First-principles data

| crystal | space group | case | functional | remark | result | experiment |
|---|---|---|---|---|---|---|
| Fe7GaN2 | Fm-3m, No. 225 | - | SCAN+rVV10 | - | N(E) within ~0.4 eV of EF 0.686 states/eV per atom; DOS spin polarization near EF -69.16 %; highest spin magnetic moment among all atomic sites 3.113 μ_B | - |
| Pd12InSb3 | P4/mmm, No. 123 | neutral palladium-on-antimony antisite (site 2 of 2), 32-atom supercell | r2SCAN | - | average outward relaxation of the first-neighbor shell around the defect -0.015 Å; largest displacement of a host atom 0.525 Å | - |
| A15 Nb3Si | Pm-3n | Co substituting for Nb, 1 in 24 | PBEsol | - | ΔE_sub 0.0 eV | - |
| V11Pt | Immm, No. 71 | (001) surface plane, 12.4 Å thick film | PET-OMAD-S (machine-learned potential) | - | surface energy σ 2.9 J/m² | - |
| TaIrCo | P63/mmc, No. 194 | (10-10) surface plane, 14.6 Å thick film | vdW-DF-cx | doubtful: it includes the strain energy of another functional's geometry | surface energy σ 3.0 J/m² | - |
| Pt2Pd4B | Fddd, No. 70 | neutral platinum-site vacancy, 28-atom supercell | HSE06 | - | N(E) within ~0.4 eV of EF 0.558 states/eV per atom | - |
| WMoSTe3 | P3m1, No. 156 | - | r2SCAN | - | theoretical energy of the lowest unoccupied state relative to the highest occupied state 0.000 eV | - |
| Ba2CaRuO6 | I4/m, No. 87 | sulfur substituting for oxygen (site 1 of 2), 8.33% S-doped | r2SCAN | not the ground state | N(E) within ~0.4 eV of EF 0.349 states/eV per atom; DOS spin polarization near EF 80.75 %; net magnetic moment of the simulation cell (spin only) 3.998 μ_B; highest spin magnetic moment among all atomic sites 1.434 μ_B | - |
| Cu2ZnGeTe4 | I-4 | Pt substituting for Zn, 1 in 4 | r2SCAN+rVV10 | - | ΔE_sub 1.1 eV | - |
| BaAgF5 | P-1, No. 2 | neutral fluorine-site vacancy (site 3 of 5), 28-atom supercell, referenced to the pure elements | LDA | doubtful: it includes the strain energy of another functional's geometry | E_form 2.1 eV | - |
| Ti2Ni3Cu | P-3m1, No. 164 | (11-20) surface plane, 8.3 Å thick film | r2SCAN+rVV10 | - | theoretical energy band gap 0.0 eV | - |
| Na2ZrF6 | P-31m | neutral Zr interstitial, 27-atom cell | r2SCAN+D3(BJ)-ATM | - | net magnetic moment of the simulation cell (spin only) 2 μ_B; highest spin magnetic moment among all atomic sites 0.578 μ_B | - |
| BaCa2RuFe2O9 | P3m1, No. 156 | - | r2SCAN+rVV10 | - | N(E) within ~0.4 eV of EF 0.185 states/eV per atom; DOS spin polarization near EF -3.78 %; highest spin magnetic moment among all atomic sites 3.453 μ_B | - |
| Ag7Zn2Ga2 | Imm2, No. 44 | - | HSE06 | doubtful: it includes the strain energy of another functional's geometry | enthalpy of formation 0.0 eV atom⁻¹ | - |
| CaThI6 | C2/m, No. 12 | 2D form, 2-layer | HISS+SOC | - | theoretical energy band gap 3.8 eV | - |
| SrMg2InGe | I4mm, No. 107 | neutral magnesium-on-indium antisite, 25-atom supercell | r2SCAN | - | N(E) within ~0.4 eV of EF 0.247 states/eV per atom | - |
| Sc8As3Te4S | R-3m, No. 166 | neutral tellurium-on-arsenic antisite, 32-atom supercell | PBEsol | - | N(E) within ~0.4 eV of EF 0.462 states/eV per atom | - |
| W7Ag | Cmmm, No. 65 | (010) surface plane, 8.9 Å thick film | PBEsol | - | N(E) within ~0.2 eV of EF 0.724 states/eV per atom | - |
| Ru10CuRh5Pt4 | P3m1, No. 156 | distant pair | PET-OMat-S (machine-learned potential) | - | binding energy Eb of the defect pair (negative for attraction) 0.029 eV | - |
| TaNiCuZn | F-43m, No. 216 | cobalt substituting for zinc, 1 out of 8 | r2SCAN | - | a 5.938 Å; average of the 8 shortest interatomic distances from the doping site 2.601 Å; change in average atomic volume -0.371 % | - |
| Hf6ZrTiN2 | Fm-3m | - | AM05 | - | volume per atom 17 A^3/atom | - |
| AuAsTe | C2/m | (100) surface, 5.9 Å film | HSE06 | - | theoretical energy band gap 0.0 eV | - |
| Mo2C | Pnnm, No. 58 | (010) surface plane, 10.4 Å thick film | HSE06 | - | work function φ 3.7 eV | Mo2C (phase not stated): work function 4.74 eV |
| WRh3 | P63/mmc | - | r2SCAN | - | N(E) within ~0.4 eV of EF 0.685 states/eV per atom | - |